DFT results

| compound | system | functional | remark | formal-charge ionic polarization [μC/cm²] |
|---|---|---|---|---|
| perovskite BaTiO3 with 1 Mg for Ti and 2 La for Ba in 8 formula units | lowest arrangement found, stress-free, space group Cm, pseudocubic axes a ≤ b ≤ c | PBEsol | not checked against measurements; functionals disagree on whether it's polar; the cell is polar, so this may be a frozen ferroelectric's response; includes local shifts around the defects | 20.0 |